First-principles data

Compound	Symmetry	Case	Method	Remark	Electron band mass [m_e]	experiment
ordered Mg₀.₅Zn₀.₅O	P6̄m2, no. 187	ε_biax = -2% in the (0001) plane	PBEsol+U	-	0.28	-
rocksalt rubidium hydride	Fm3̄m, no. 225	-	r2SCAN	-	0.48	-
BGa₂AlN₄	P4̄2m, no. 111	-	PBE+SOC	-	0.29	-
ordered Sc₀.₅Al₀.₅N	P4/mmm, no. 123	-	LDA	-	0.18	-
orthorhombic iron disulfide	-	-	LDA	-	1.42	-
zinc-blende BP	F-43m	-2.4% biaxial strain in the (001) plane	WC	-	0.30	unstrained BP (zincblende, F-43m): electron mass 0.67 m_e (300 K)
copper scandium gallium oxide (Cu₂ScGaO₄)	R3̄m, no. 166	1/1 SL	optB88-vdW	-	0.47	-
indium aluminum oxide (InAlO₃)	R3m, no. 160	(0001)-plane biaxial strain: +2.4%, cell clamped out of plane	PBE	-	0.23	-
half-Heusler TiNiGe	F-43m	-	LDA	-	0.88	-
B₂NP	P3m1, no. 156	-	PBEsol	-	0.41	-
Ba₂AsCl	R3̄m, no. 166	in the Ba₂PCl lattice	PBEsol	-	0.41	-
potassium zinc antimonide (KZnSb)	P6̄m2, no. 187	-	SCAN	-	0.05	-
TiSiC₂	P4̄m2, no. 115	-	LDA	-	0.49	-
ordered In₀.₅Al₀.₅P	P3m1, no. 156	ε_biax = -1.5% in the (0001) plane	PBE	-	0.36	-
HfSiC₂	P3m1, no. 156	ε_biax = +0.8% in the (0001) plane	optB88-vdW	-	0.36	-
rocksalt sodium bromide	Fm3̄m, no. 225	-	SCAN	-	0.33	-
ordered AlP₀.₅Sb₀.₅	P4̄m2, no. 115	-	SCAN	-	0.27	-
B₃P₂Sb	I4̄m2, no. 119	-	PW91+SOC	doubtful	0.34	-
niningerite (magnesium sulfide)	-	-	revPBE	-	0.35	-
Ca-Mg-Bi compound CaMg₂Bi₂	P3̄m1, no. 164	-	GLLB-SC	-	0.07	-
HgGa₂Se₄ (mercury gallium selenide)	I4̄, no. 82	in the HgGa₂S₄ lattice	LDA	-	0.10	-
CsO (cesium peroxide)	P6₃/mmc, no. 194	-	PBEsol	-	0.89	-
CuAu-ordered Ga₀.₅Al₀.₅N	-	-	LAK	-	0.27	-
ordered Ge₀.₇₅Si₀.₂₅	P4̄m2, no. 115	-	PBEsol	doubtful: the gap is so narrow that the bands may be inverted	0.10	-